First-principles data

At the transition-state theory on HSE06-D3(BJ)//r2SCAN+rVV10 level, the reaction Si2H6(g) → SiH3* + SiH3* (dissociative adsorption; SiH3 goes to the Ge atom and SiH3 to the Sn atom) at neighbouring atoms of two dimers in one row (bare Ge and bare Sn) on otherwise hydrogen-covered germanium (001)-(2×1) surface (2.56 nm² cell) (remark: r2SCAN+rVV10 missed its lab check on barriers; a lower path may exist) shows a log10 of the gas-surface reaction rate in s⁻¹ per free site at a reactant gas pressure of 1 Torr and 300 °C of 0.7, a log10 of the gas-surface reaction rate in s⁻¹ per free site at a reactant gas pressure of 1 Torr and 400 °C of 0.8, a log10 of the gas-surface reaction rate in s⁻¹ per free site at a reactant gas pressure of 1 Torr and 500 °C of 0.9, a log10(k/s⁻¹) from the adsorbed state at 300 °C of 6.0, a log10(k/s⁻¹) from the adsorbed state at 400 °C of 6.9 and a log10(k/s⁻¹) from the adsorbed state at 500 °C of 7.5. At the LAK ΔSCF on r2SCAN geometries level, the O atom (of those within 4 Å) whose 1s level changes most at interstitial H (charge -1) in indium zinc oxide (amorphous, 1 In per 3 Zn) (remark: not checked against measurements; a learned potential made the glass; without the cell's charged background, about 0.2 eV higher per unit of positive charge; some sites may ionize in a larger cell; some sites aren't minima in HSE06; some sites include a lasting rearrangement of the glass; most sites probably have a lower form) shows a mean O 1s binding energy of 28 sites minus that of all O atoms in the defect-free film of -0.40 eV, an O 1s binding energy minus its mean over O atoms in the defect-free film, lowest of 28 sites of -0.92 eV, a maximum ΔE_B(O 1s) over 28 sites, referenced to the mean for O in the defect-free film of 0.59 eV, a ΔE_B(O 1s) averaged over the 7 sites with a first coordination shell of 2 In and 2 Zn, measured from the mean O value in the film without defects of -0.42 eV, a ΔE_B(O 1s) averaged over the 13 sites with a first coordination shell of 1 In and 3 Zn, measured from the mean O value in the film without defects of -0.31 eV and an O 1s core-level shift (CLS) averaged over the 5 sites with 4 Zn as bonded neighbours and referenced to the mean O binding energy in the defect-free film of -0.44 eV. At the r2SCAN with a full core hole level, an O atom (neighbours Ga at 1.83 Å (which has 4 O), Ga at 1.86 Å (4 O), In at 2.27 Å (5 O); 3.31 Å from the defect) at an O vacancy (charge 0; the missing O was bonded to 3 Ga; nearest metals Ga at 1.7 Å, Ga at 2.2 Å, Ga at 2.2 Å, Ga at 3.4 Å and Ga at 3.5 Å) in indium gallium oxide (amorphous, 1 In per 5 Ga) (1 eV broadening, energy scale calibrated to ZnO's measured peak) (remark: such values missed their lab check; a learned potential made the glass; includes a lasting rearrangement of the glass) shows an O K-edge absorption threshold (taken at a cross-section of 0.25 Mb) of 532.44 eV, an O K-edge XAS centroid (528–548 eV) of 538.60 eV, a 1st peak energy in O K-XANES (of 4 peaks) of 534.1 eV, an O K-edge photoabsorption peak location (no. 2 of 4) of 536.4 eV, an O K-edge XANES peak position (peak 3 of 4) of 540.0 eV and an energy position of peak 4 of 4 in the O K-edge X-ray absorption near-edge structure of 545.0 eV. According to r2SCAN on r2SCAN+rVV10 geometries, a surface Si atom (bonded to Si and 2 Ge, and to Cl of the adsorbate; 0.6 Å below the adsorbate-free surface's top heavy atom) beside intact adsorbed AlMe2Cl on clean, dimerized Si0.5Ge0.5(100) with p(2x2) dimer buckling (coverage 0.82 per nm²) (remark: one random arrangement of the alloy; at best metastable, as a reacted form is lower) has a ground-state Bader charge of Si of 0.44 e and a q_Bader(Si) with the core hole (hole charge included) of -0.32 e.